Computed values

Calculations on IrPd<sub>3</sub>As<sub>8</sub> [R-3, No. 148] with GGA-PBEsol yield an E<sub>f</sub> of -0.38 eV atom⁻¹. With r²SCAN, we obtain for CoAgCu [P2/m, No. 10] an average DOS within approximately ±0.4 eV of the Fermi level of 0.534 states/eV per atom, a spin polarisation near the Fermi level of -48.73 % and a largest single-site spin moment (m<sub>max</sub>) of 2.057 Bohr magnetons. With MACE-MPA-0 (machine-learned potential), we obtain for the (100) surface of Sc5AsSe5 [C2/m] (5.7 Å film) a surface formation energy of 1.17 J/m². Calculations on a fluorine substitutional on sulfur (site 1 of 2) in tantalum disulphide [R-3m, No. 166] (1-in-16 replacement) with mBEEF (remark: doubtful: it includes the strain energy of another functional's geometry) yield an energy of substitution of -2.25 eV. With HSE, we obtain for WRu<sub>12</sub>(001) [Im-3, No. 204] (3.6 Å thick film) a calculated energy gap of 0.00 eV. With r²SCAN, we obtain for La<sub>2</sub>Rh<sub>3</sub>Co<sub>2</sub>B<sub>4</sub> [Fmmm, No. 69] an average DOS within approximately ±0.4 eV of the Fermi level of 0.375 states/eV per atom. With MS-B86bl, we obtain for TiTaNbIr(110) [F-43m, No. 216] (11.2 Å thick film) a calculated energy gap of 0.00 eV. Calculations on a neutral strontium monovacancy (site 1 of 2) in Sr<sub>3</sub>HfNb<sub>2</sub>O<sub>9</sub> [P4/mmm, No. 123] (30-atom simulation cell, with respect to the elemental phases) with r²SCAN yield a defect formation energy of 2.51 eV. With BLYP, we obtain for Ga substituting for Pt (10-fold site) in Pt8Al21 [I41/a] (1 in 16) an average DOS within approximately ±0.4 eV of the Fermi level of 0.230 states/eV per atom. Calculations on a lanthanum substitutional on calcium in BaCaZnSe<sub>3</sub> [Cmcm, No. 63] (1-in-6 replacement) with MACE-MPA-0 (machine-learned potential) yield an energy of substitution of -0.30 eV. With PET-OMat-S (machine-learned potential), we obtain for Cu<sub>3</sub>O<sub>2</sub>F<sub>2</sub>(010) [P2<sub>1</sub>/c, No. 14] (9.0 Å thick film) a surface formation energy of 0.66 J/m². With GGA-PBEsol, we obtain for Zn substituting for Au in Au [Im-3m] (1 in 54) an energy of substitution of -0.53 eV. With HSE12, we obtain for LaY<sub>5</sub>Al<sub>4</sub>(101) [P4/mmm, No. 123] (10.5 Å thick film) a calculated energy gap of 0.00 eV. Calculations on the (100) surface of Ca2Hf3O8 [C2/m] (10.5 Å film) with HSE (remark: doubtful: it includes the strain energy of another functional's geometry) yield a surface formation energy of 0.77 J/m². Calculations on Ga7CuTe9 [P1] (close pair) with GGA-PBEsol yield a closest separation of the Cu atom pair of 3.683 Å. Calculations on a neutral palladium self-interstitial in SrPd<sub>2</sub>InSi [P4/nmm, No. 129] (30-atom simulation cell, with respect to the elemental phases) with r²SCAN-L (remark: doubtful: it includes the strain energy of another functional's geometry) yield a defect formation energy of 0.98 eV. Calculations on barium tellurate [P2<sub>1</sub>/c, No. 14] with HSE yield a minimum distance between any two atoms of 1.844 Å. With PET-MAD-S 1.6 (machine-learned potential), we obtain for Hf<sub>3</sub>Rh<sub>2</sub>PdGaAl<sub>2</sub> [Amm2, No. 38] a volume of 16.8 Å³/atom. Calculations on a silicon substitutional on arsenic in SrAsH [P2<sub>1</sub>/m, No. 11] (1-in-16 replacement) with PET-OMat-S (machine-learned potential) yield an energy of substitution of 2.12 eV. With MS1, we obtain for a neutral platinum-on-silicon antisite (next to 4 Mo and 2 Pt) in MoPt<sub>2</sub>Si<sub>3</sub> [Pmc2<sub>1</sub>, No. 26] (24-atom simulation cell, with respect to the elemental phases) (remark: doubtful: it includes the strain energy of another functional's geometry) a defect formation energy of 2.34 eV. With vdW-DF-C09, we obtain for lead hexafluorozirconate(110) [Cmme, No. 67] (12.5 Å thick film) a calculated energy gap of 5.15 eV. With GGA-PBEsol, we obtain for a neutral chromium-on-iron antisite in ferrous chromite [Cmcm, No. 63] (42-atom supercell) an average DOS within approximately ±0.4 eV of the Fermi level of 0.406 states/eV per atom, a spin polarisation near the Fermi level of -25.34 %, a total spin magnetic moment of the cell of 0.156 Bohr magnetons and a largest single-site spin moment (m<sub>max</sub>) of 3.355 Bohr magnetons. With HSE, we obtain for a (010) film of Mg2NiGa3 (about 8 Å thick (on the ordered crystal's own axes), with In for the outermost Mg) an average DOS within approximately ±0.2 eV of the Fermi level of 0.266 states/eV per atom. With MACE-MPA-0 (machine-learned potential), we obtain for MnCo<sub>3</sub> [I4/mmm, No. 139] a volume of 11.2 Å³/atom.